DFT results

With PBEsol on HSE06 geometries, we obtain for a nearest-neighbor V_N–Zr_Al pair in w-aluminum nitride (charge 0, spin 1, about Cs symmetry, nucleus: Al with 4 N at 1.88 to 1.90 Å, 3.31 Å from the atom with the most spin, mean of 2 alike) (remark: the isotropic part lacks core polarization) an a_iso(²⁷Al) of 5.60 MHz and a ²⁷Al anisotropic hyperfine constant b (A∥ = a + 2b) of 0.60 MHz.
With DD-PBE0 on HSE06 geometries, we obtain for a nearest-neighbor Hf_Al–Cl_O pair in α-alumina (charge +1, spin 1/2, about C1 symmetry, nucleus: Al with 6 O at 1.84 to 2.00 Å, 3.48 Å from the atom with the most spin) (remark: the isotropic part lacks core polarization) an a_iso(²⁷Al) of 24.5 MHz and a ²⁷Al anisotropic hyperfine constant b (A∥ = a + 2b) of 1.48 MHz.